LDA gives ScPtCu (Cmcm) a DOS near EF (about ±0.2 eV) of 0.611 states/eV per atom.

HSE12 gives ordered Ba0.5Sr0.5Zn2 (No. 191) (on the lattice of BaSrAu4) a DOS near EF (about ±0.2 eV) of 0.735 states/eV per atom.

optB88-vdW predicts that IrO2 (No. 136) has a DOS near EF (about ±0.2 eV) of 0.515 states/eV per atom.

r²SCAN gives Ca2Pd2Sn (No. 71) a DOS near EF (about ±0.2 eV) of 0.458 states/eV per atom, a ħω_p (directional average) of 4.628 eV and a direction-averaged ρλ of 16.41 10⁻¹⁶ Ω m².